compound & space group & system & theory & remark & result \\
\hline
Rh2Ni3 & - & (0001) film, approximately 10 Å thick, {111} in cubic notation, with platinum replacing the outermost nickel & LDA & - & electronic DOS in a window of about ±0.2 eV centered on the Fermi energy 1.516 states/eV per atom \\
NbPd2 & Immm, no. 71 & (010) slab, film 5.9 angstroms in thickness & BLYP & - & electronic DOS in a window of about ±0.2 eV centered on the Fermi energy 1.341 states/eV per atom \\
CaZn2Al2 & I4/mmm, no. 139 & - & LDA & - & electronic DOS in a window of about ±0.2 eV centered on the Fermi energy 0.353 states/eV per atom \\
NiZrP2 & P4/nmm & - & AM05 & - & electronic DOS in a window of about ±0.2 eV centered on the Fermi energy 0.442 states/eV per atom \\
Hf2PdGe2 & P4/mbm & (100) surface, 13.1 Å film & optB88-vdW & - & electronic DOS in a window of about ±0.2 eV centered on the Fermi energy 0.556 states/eV per atom \\
Hf6FeNi & I4/mmm & (100) surface, 8.9 Å film & r²SCAN & - & electronic DOS in a window of about ±0.2 eV centered on the Fermi energy 0.941 states/eV per atom \\
LaGa2Si2 & P-3m1, no. 164 & - & HSE06 & - & electronic DOS in a window of about ±0.2 eV centered on the Fermi energy 0.312 states/eV per atom \\
Ru4Ir & R-3m, no. 166 & (10-11) slab, film 4.6 angstroms in thickness & r2SCAN+SOC & - & electronic DOS in a window of about ±0.2 eV centered on the Fermi energy 1.188 states/eV per atom \\
Mg2La8In & C2/m, no. 12 & (001) slab, film 15.2 angstroms in thickness & rMS-RPBEl & - & electronic DOS in a window of about ±0.2 eV centered on the Fermi energy 1.165 states/eV per atom \\
TiTaMo4 & Cmmm, no. 65 & (010) slab, film 19.1 angstroms in thickness & HSE06 & - & electronic DOS in a window of about ±0.2 eV centered on the Fermi energy 0.815 states/eV per atom \\
MnCu4S5 & I-4, no. 82 & - & BEEF-vdW & - & electronic DOS in a window of about ±0.2 eV centered on the Fermi energy 0.486 states/eV per atom; spin polarization P close to the Fermi level 32.30 %; max. atomic spin moment ms 1.818 Bohr magnetons \\
NbVMo3 & Cmcm, no. 63 & - & PBEsol & - & electronic DOS in a window of about ±0.2 eV centered on the Fermi energy 0.549 states/eV per atom \\
La2Rh2Pd & P4/mbm, no. 127 & (101) slab, film 12.0 angstroms in thickness & r²SCAN & - & electronic DOS in a window of about ±0.2 eV centered on the Fermi energy 0.372 states/eV per atom \\
Hf2ZnN & - & (11-20) film, film thickness ~10 Å, plane indexed on the ordered lattice & r²SCAN & - & electronic DOS in a window of about ±0.2 eV centered on the Fermi energy 0.446 states/eV per atom \\
AgInSn2 & P4/mmm, no. 123 & (110) slab, film 4.7 angstroms in thickness & r²SCAN & - & electronic DOS in a window of about ±0.2 eV centered on the Fermi energy 0.593 states/eV per atom \\
TaIr & P4/mmm & (110) surface, 4.0 Å film & r2SCAN+SOC & - & electronic DOS in a window of about ±0.2 eV centered on the Fermi energy 1.077 states/eV per atom \\
Fe2Co3Pd3 & P3m1, no. 156 & (11-20) slab, film 5.3 angstroms in thickness & HSE06 & - & electronic DOS in a window of about ±0.2 eV centered on the Fermi energy 0.238 states/eV per atom; spin polarization P close to the Fermi level 5.25 %; max. atomic spin moment ms 3.399 Bohr magnetons \\
RuPt4Pd & P4/mmm, no. 123 & (110) slab, film 5.8 angstroms in thickness & HSE06 & - & electronic DOS in a window of about ±0.2 eV centered on the Fermi energy 0.837 states/eV per atom \\
FeCo2Al3 & P4/mmm, no. 123 & - & r²SCAN & - & electronic DOS in a window of about ±0.2 eV centered on the Fermi energy 0.434 states/eV per atom; spin polarization P close to the Fermi level -59.11 %; max. atomic spin moment ms 0.715 Bohr magnetons \\
ordered InAs0.5Sb0.5 & P4/nmm, no. 129 & - & LDA & doubtful & electronic DOS in a window of about ±0.2 eV centered on the Fermi energy 0.346 states/eV per atom \\
HfZr4C5 & I4/mmm & (110) surface, 9.3 Å film & PBEsol & - & electronic DOS in a window of about ±0.2 eV centered on the Fermi energy 0.177 states/eV per atom \\
AgIn4 & I4/m & (100) surface, 6.9 Å film & HISS & doubtful & electronic DOS in a window of about ±0.2 eV centered on the Fermi energy 0.391 states/eV per atom \\
La2AuCu & Pmn21, no. 31 & - & r²SCAN & - & electronic DOS in a window of about ±0.2 eV centered on the Fermi energy 0.651 states/eV per atom \\
W3Cr2 & P4/mmm, no. 123 & (110) slab, film 4.3 angstroms in thickness & PBEsol & - & electronic DOS in a window of about ±0.2 eV centered on the Fermi energy 1.081 states/eV per atom \\
Sc2Ru3Al & Cmmm, no. 65 & (010) slab, film 19.7 angstroms in thickness & r2SCAN+SOC & - & electronic DOS in a window of about ±0.2 eV centered on the Fermi energy 0.865 states/eV per atom \\
Y5InTe4 & - & (001) film, around 9 Å in thickness, indices relative to the ordered structure's axes, outermost In exchanged for Al & r²SCAN & - & electronic DOS in a window of about ±0.2 eV centered on the Fermi energy 0.371 states/eV per atom \\
Ag5Cu4 & P31m, no. 157 & (10-10) slab, film 4.1 angstroms in thickness & LDA & doubtful & electronic DOS in a window of about ±0.2 eV centered on the Fermi energy 0.388 states/eV per atom \\
PdNi3 & P4/mmm, no. 123 & (110) slab, film 7.3 angstroms in thickness & mBEEF & - & electronic DOS in a window of about ±0.2 eV centered on the Fermi energy 1.056 states/eV per atom; spin polarization P close to the Fermi level -73.89 %; max. atomic spin moment ms 0.925 Bohr magnetons \\
HfNi2Cu & I4/mmm, no. 139 & - & AM05 & - & electronic DOS in a window of about ±0.2 eV centered on the Fermi energy 0.398 states/eV per atom; mean Fermi velocity ⟨vF⟩ 4.622 10⁵ m/s \\
La3Ga3Ge & Imm2, no. 44 & - & v2-sregTM & - & electronic DOS in a window of about ±0.2 eV centered on the Fermi energy 0.766 states/eV per atom \\
CdNiF4 & - & (010) film, thickness ≈ 10 Å, indexed as {110} in the underlying tetragonal cell, Br substituted for the outermost F & PBEsol & - & electronic DOS in a window of about ±0.2 eV centered on the Fermi energy 0.136 states/eV per atom; spin polarization P close to the Fermi level -39.50 %; max. atomic spin moment ms 1.650 Bohr magnetons \\
TiTa2W2Mo4 & C2/m, no. 12 & (100) slab, film 19.2 angstroms in thickness & vdW-DF & - & electronic DOS in a window of about ±0.2 eV centered on the Fermi energy 0.696 states/eV per atom \\